Simulation summary

* low-cristobalite SiO2(101) surface with 4.9 F per 100 Å², etch step (*O)2SiF2 + ClF3(g) → (*O)SiF3 + *OClF2 (ClF3 breaking the Si-O back bond; once the site has reacted with 1 HF), 1.63 nm² supercell: transition-state theory on r2SCAN+rVV10 (remark: this method missed its lab check on barriers; a lower path may exist) log10 of the rate of crossing the barrier in s⁻¹ (from the gas at 1 Torr, per free site, 25 °C) -7.9, log10 of the rate of crossing the barrier in s⁻¹ (from the gas at 1 Torr, per free site, 250 °C) -4.4, log10 of the rate of crossing the barrier in s⁻¹ (from the gas at 1 Torr, per free site, 600 °C) -2.3, log10 of the rate constant of crossing the barrier in s⁻¹ (from the adsorbed state, 25 °C) -2.0, log10 of the rate constant of crossing the barrier in s⁻¹ (from the adsorbed state, 250 °C) 3.6, log10 of the rate constant of crossing the barrier in s⁻¹ (from the adsorbed state, 600 °C) 6.5
* 4H-SiC(000-1), with one F on each top C atom, etch step F2(g) → F (near the surface, with no covalent bond to it) + F (on its neighbour Si), with the surface's C-Si parted (the first reaction of F2 near the C-Si back bond of (*Si)3CF), surface unit cell of 0.98 nm²: transition-state theory on rev-vdW-DF2//r2SCAN+rVV10 (remark: r2SCAN+rVV10 missed its lab check on barriers; another bond may react more easily; on the hexagonally stacked one of this polytype's two terraces) log10 of the rate of crossing the barrier in s⁻¹ (from the gas at 1 Torr, per free site, 25 °C) -13.0, log10 of the rate of crossing the barrier in s⁻¹ (from the gas at 1 Torr, per free site, 250 °C) -6.4, log10 of the rate of crossing the barrier in s⁻¹ (from the gas at 1 Torr, per free site, 600 °C) -2.7
* clean InP (110), reaction Zn(CH3)2(g) → ZnCH3* + CH3* (dissociative adsorption; ZnCH3 goes to the P atom and CH3 to the In atom) at two bonded surface atoms (bare In and bare P), surface cell area 1.47 nm²: transition-state theory on rev-vdW-DF2//r2SCAN+rVV10 (remark: r2SCAN+rVV10 missed its lab check on barriers) log10 of the rate of crossing the barrier in s⁻¹ (from the gas at 1 Torr, per free site, 400 °C) 3.2, log10 of the rate of crossing the barrier in s⁻¹ (from the gas at 1 Torr, per free site, 550 °C) 3.0, log10 of the rate of crossing the barrier in s⁻¹ (from the gas at 1 Torr, per free site, 700 °C) 2.9, log10 of the rate constant of crossing the barrier in s⁻¹ (from the adsorbed state, 400 °C) 10.3, log10 of the rate constant of crossing the barrier in s⁻¹ (from the adsorbed state, 550 °C) 10.8, log10 of the rate constant of crossing the barrier in s⁻¹ (from the adsorbed state, 700 °C) 11.1
* β-Si3N4(0001) (OH: 6.0 nm⁻², NH: 6.0 nm⁻²), etch step (*N)2(*NH)SiF + HF(g) → (*N)2SiF2···*NH2 (HF adding across the Si-N back bond (to *NH), with a neighbouring group of the surface as the proton's relay), 1.50 nm² supercell: transition-state theory on r2SCAN+rVV10 (remark: this method missed its lab check on barriers; the surface is metastable, as it has a lower form) log10 of the rate of crossing the barrier in s⁻¹ (from the gas at 1 Torr, per free site, 25 °C) -9.1, log10 of the rate of crossing the barrier in s⁻¹ (from the gas at 1 Torr, per free site, 250 °C) -4.4, log10 of the rate of crossing the barrier in s⁻¹ (from the gas at 1 Torr, per free site, 600 °C) -1.8, log10 of the rate constant of crossing the barrier in s⁻¹ (from the adsorbed state, 25 °C) -7.8, log10 of the rate constant of crossing the barrier in s⁻¹ (from the adsorbed state, 250 °C) 0.7, log10 of the rate constant of crossing the barrier in s⁻¹ (from the adsorbed state, 600 °C) 5.1